monoclinic InGaZnO<sub>4</sub> in No. 10, complex of an O vacancy and an O vacancy (V<sub>O</sub>–V<sub>O</sub>), with its cations ordered, on the O site with 2 Ga + 2 Zn neighbours at a mean 1.99 Å and the O site with 2 Ga + 2 Zn neighbours at a mean 1.99 Å, net spin 1 μB at charge +1 and 0 μB at charge 0, in a metastable form at charge +1 / HSE06 (remark: one charge is never the lowest (negative U); such values missed their lab check) / emission bandwidth at 0 K for hole capture by a center of charge 0: 0.40 eV
α-quartz SiO<sub>2</sub> in No. 154, P substitutional on O (P<sub>O</sub>), net spin 2 μB at charge +1 and 1 μB at charge 0 / DD-r2SCAN (remark: the spin is unsure; such values missed their lab check) / FWHM at 0 K of the luminescence from electron capture by a centre of charge +1: 0.64 eV / emission bandwidth at 0 K for hole capture by a center of charge 0: 0.62 eV
monoclinic ZrO<sub>2</sub>, F interstitial (F<sub>i</sub>), net spin 1 μB at charge 0 and 0 μB at charge -1, in a metastable form at charge 0 / HISS (remark: such values missed their lab check) / FWHM at 0 K of the luminescence from electron capture by a centre of charge 0: 0.67 eV
monoclinic HfO<sub>2</sub>, complex of a Sn substitutional on Hf and an O vacancy (Sn<sub>Hf</sub>–V<sub>O</sub>), on the O site with 3 Hf neighbours at a mean 2.08 Å, net spin 0 μB at charge 0 and 1 μB at charge -1 / r2SCAN (remark: the host also self-traps holes; such values missed their lab check) / emission bandwidth at 0 K for hole capture by a center of charge -1: 0.44 eV
wurtzite GaN in P63mc, interstitial N, net spin 1 μB at charge +2 and 2 μB at charge +1 / DD-r2SCAN (remark: such values missed their lab check) / FWHM at 0 K of the luminescence from electron capture by a centre of charge +2: 0.54 eV
β-Si3N4 in P63/m, Re on Si's site, net spin 1 μB at charge -2 and 0 μB at charge -3 / HISS (remark: one charge is never the lowest (negative U); such values missed their lab check) / FWHM at 0 K of the luminescence from electron capture by a centre of charge -2: 0.47 eV / emission bandwidth at 0 K for hole capture by a center of charge -3: 0.51 eV
4H-SiC, complex of a Cl substitutional on C and a C vacancy (Cl<sub>C</sub>–V<sub>C</sub>), on the quasi-cubic site of C and the quasi-cubic site of C, net spin 0 μB at charge +3 and 1 μB at charge +2, in a metastable form at charge +3 / HSE06 (remark: such values missed their lab check) / FWHM at 0 K of the luminescence from electron capture by a centre of charge +3: 0.40 eV
diamond cubic Si in Fd-3m, As on Si's site next to interstitial C, net spin 0 μB at charge +1 and 1 μB at charge 0, in a metastable form at charge 0 / r2SCAN (remark: such values missed their lab check) / FWHM at 0 K of the luminescence from electron capture by a centre of charge +1: 0.03 eV / emission bandwidth at 0 K for hole capture by a center of charge 0: 0.13 eV
AlN, Zr substitutional on Al (Zr<sub>Al</sub>), net spin 1 μB at charge 0 and 2 μB at charge -1 / r2SCAN (remark: such values missed their lab check) / emission bandwidth at 0 K for hole capture by a center of charge -1: 0.49 eV
monoclinic Ga<sub>2</sub>O<sub>3</sub>, Pt substitutional on Ga (Pt<sub>Ga</sub>), on the Ga site with 6 O neighbours at a mean 2.00 Å, net spin 0 μB at charge +1 and 1 μB at charge 0 / r2SCAN (remark: the host also self-traps holes; such values missed their lab check) / emission bandwidth at 0 K for hole capture by a center of charge 0: 0.60 eV
α-Al<sub>2</sub>O<sub>3</sub>, Ru substitutional on Al (Ru<sub>Al</sub>), net spin 1 μB at charge -4 and 0 μB at charge -5 / HSE06 (remark: one charge is never the lowest (negative U); an unsure charge correction; such values missed their lab check) / emission bandwidth at 0 K for hole capture by a center of charge -5: 0.68 eV
CuAu-I ordered InGaAs<sub>2</sub>, Ga-on-As antisite defect (Ga<sub>As</sub>), net spin 0 μB at charge 0 and 1 μB at charge -1 / r2SCAN (remark: one charge would lose its carrier to a band; such values missed their lab check) / emission bandwidth at 0 K for hole capture by a center of charge -1: 0.09 eV
cubic diamond (C), complex of substitutional Ge and a C vacancy (Ge<sub>C</sub>–V<sub>C</sub>), net spin 1 μB at charge +1 and 2 μB at charge 0 / r2SCAN (remark: such values missed their lab check) / FWHM at 0 K of the luminescence from electron capture by a centre of charge +1: 0.15 eV
zinc-blende SiGe, Zn interstitial (Zn<sub>i</sub>), an ordered alloy, net spin 1 μB at charge +1 and 0 μB at charge 0 / HSE06 (remark: such values missed their lab check) / FWHM at 0 K of the luminescence from electron capture by a centre of charge +1: 0.05 eV / emission bandwidth at 0 K for hole capture by a center of charge 0: 0.05 eV
monoclinic HfZrO<sub>4</sub> in No. 7, W substitutional on Hf (W<sub>Hf</sub>), net spin 0 μB at charge +2 and 1 μB at charge +1 / r2SCAN (remark: such values missed their lab check) / FWHM at 0 K of the luminescence from electron capture by a centre of charge +2: 0.49 eV
GaAs, P substitutional on Ga (P<sub>Ga</sub>), net spin 0 μB at charge +2 and 1 μB at charge +1 / DD-r2SCAN (remark: such values missed their lab check) / FWHM at 0 K of the luminescence from electron capture by a centre of charge +2: 0.14 eV / emission bandwidth at 0 K for hole capture by a center of charge +1: 0.14 eV